Q: What does r2SCAN give for an O atom (bonded to 3 In and 1 Zn; 3.16 Å from the defect) at an O vacancy with one H 3.6 Å away (charge -1; as H on metal; the missing O was bonded to 3 In and 1 Ga; the metals nearest to the vacant site are Zn at 1.5 Å, Ga at 1.6 Å, In at 2.5 Å, Zn at 2.8 Å and Zn at 3.5 Å) in non-crystalline In–Ga–Zn oxide with [In]:[Ga]:[Zn] = 3:1:2 (remark: not checked against measurements; a learned potential made the glass; it may ionize in a larger cell; metals trap two of the electrons, and in HSE06 such forms are almost never as stable as charge +1; without the cell's charged background, about 0.2 eV higher per unit of positive charge; with the core hole its sign may differ)?
A: The O 1s BE shift (initial state only) vs. mean O BE of the defect-free film is -0.14 eV and the O 1s binding energy shift without final-state effects, relative to the same atom in the absence of the defect is -0.13 eV.

Task: estimate the HSE06 on r²SCAN geometries result for an O atom (bonded to 2 In and 1 Ga; 2.66 Å from the defect) at interstitial H (charge -1; as H on metal; nearest metals Zn at 1.6 Å, In at 2.4 Å, Ga at 2.9 Å, In at 3.0 Å and In at 3.0 Å) in non-crystalline In–Ga–Zn oxide with [In]:[Ga]:[Zn] = 4:1:1 (remark: such values missed their lab check; a learned potential made the glass; usually not the lowest form at this charge; the sign means little, as η is near 1).
Answer: ¹⁷O QCC (C_Q) 4.38 MHz

Q: What does RPBE//rev-vdW-DF2 give for c-[C(CH₂CH₃)(O)CHCHCHCH]* + O* → c-[C(CH₂CH₃)(O)CHCCHCH]* + OH* on Ir(100) (remark: the barrier may be too low, as DFT didn't follow the whole path)?
A: The activation energy Ea (reference: reactants adsorbed separately) is 1.22 eV.

Task: estimate the PBEsol on r²SCAN+rVV10 geometries result for a shorted metal/Zn₀.₆₇Mg₀.₃₃O/metal structure ((0001)-oriented wurtzite film, Zr(0001) electrodes) (hcp zirconium contacts strained to fit a film 8 cation layers thick, ordered alloy with the less common cation in zigzag chains, single polarization domain) (remark: the same calculation in HSE06 missed its lab check; an interface reacted; carriers spilled into the film in r2SCAN+rVV10, so barriers and fields reflect a pinned band edge, not the interface).
Answer: n-type Schottky barrier with polarisation pointing away from the interface -0.90 eV, electron SBH at the interface on the head side of the polarization vector -0.20 eV, hole Schottky barrier height with polarization pointing away from the interface 2.51 eV and EF − EV at the interface that the polarisation points towards 1.81 eV

Task: estimate the result of a mean-field microkinetic model on r²SCAN+rVV10//rev-vdW-DF2 (worse than guessing on published processes) for thermally activated atomic layer deposition of Rh on rhodium (100) from Rh(hexafluoroacetylacetonato)(CO)₂, O₂ and H₂ dosed in that order (doses: 10 Pa for 2 s then 100 Pa for 10 s then 100 Pa for 10 s, with 5 s purges, hfac: hexafluoroacetylacetonate) (remark: this model missed its lab check; the model has no sink for the precursor's carbon, so any that stays limits growth; saturation is unsure, as dense layers rebuild the surface; self-limited growth).
Answer: net areal density of Rh atoms added per cycle at 100 °C 1.2 atoms/nm², net areal density of Rh atoms added per cycle at 300 °C 2.7 atoms/nm² and net areal density of Rh atoms added per cycle at 400 °C 2.8 atoms/nm²

Task: estimate the r²SCAN+rVV10 result for initially bare rutile GeO2(110), after replacing 5.6 O per nm² by 2 F each (1.07 nm² cell) (remark: sensitive to the slab's thickness).
Answer: shift of the vacuum level from the unmodified surface, relative to the potential deep in the slab 1.34 eV

Task: estimate the B3LYP-D4/C-PCM result for the first intermediate in the cleavage of the In–P bond of the InP cluster model In(OH)₂(H₂O)-PH₂ by HF in aqueous solution (2 further explicit waters, etchant at 1 mol/L, a path on which the metal first binds the new group; at this point: with the bond whole and no new group other than water on the metal).
Answer: In-P bond distance (bond to the leaving group) 2.702 Å

Q: What does ωB97M-V//r²SCAN+rVV10 give for the reaction H2Se(g) → SeH* + H* (dissociative adsorption; SeH goes to the In atom and H to the P atom) at two bonded surface atoms (bare In and bare P) on clean (110)-oriented InP surface (periodic surface cell, 1.47 nm²) (remark: not checked against measurements)?
A: The pre-reaction adsorption energy, negative when bound is -0.77 eV and the ΔE_rxn from the separated reactants to the product is -1.41 eV.

Q: What does LC-ωPBE-D3(BJ)/SMD//B3LYP-D4 give for the scission by HF(aq) with HCl(aq) of the Si–N bond in the Si(NH₂)₂(OH)-NH₂ cluster model of SiN_x (associative route in 1 M pre-associated etchant with 3 extra explicit solvent waters) (remark: this method missed its lab check; ωB97M-V's Si-N barriers are far below those from measured etch rates)?
A: The activation free energy at 25 °C (largest rise from the reactants or any earlier minimum) is 45.7 kJ mol⁻¹ and the log10(k_Eyring/s⁻¹) per bond at 25 °C with 1 mol/L pre-associated etchant is 4.8.

Q: What does rev-vdW-DF2 on r²SCAN+rVV10 geometries give for one Sc atom on free-standing graphene with a divacancy rebuilt as three pentagons and three heptagons (remark: not checked against measurements)?
A: The activation energy for penetration of the sheet from the site where it lands is 5.02 eV.

Task: estimate the r²SCAN+rVV10 result for polar orthorhombic (Pca21) ZrO2 with Al on 6.25% of the cation sites and H on 3.12% of the anion sites (stress-free, one quasi-random Zr30Al2O62H2 cell, uniform polarization reversal with oxygen crossing the cation planes, through Pbcm).
Answer: volume per cation at the transition state 32.51 Å³ and calculated energy gap (at the transition state) 4.4 eV

Task: estimate the r²SCAN+rVV10//rev-vdW-DF2 result for the reaction Co(iPr-amd)2(g) + 2 SiH3CH3(g) → CoSi2(s) + 2 HiPr-amd(g) + C2H4(g) + 3 H2(g) (HiPr-amd: N,N'-diisopropylacetamidine, iPr-amd: N,N'-diisopropylacetamidinate) (remark: this method missed its lab check, putting depositions too far uphill).
Answer: ΔEel for the reaction -0.90 eV, Gibbs free energy of reaction at 200 °C and 1 bar partial pressure of each gas -2.80 eV, Gibbs free energy of reaction at 300 °C and 1 bar partial pressure of each gas -3.17 eV and Gibbs free energy of reaction at 400 °C and 1 bar partial pressure of each gas -3.55 eV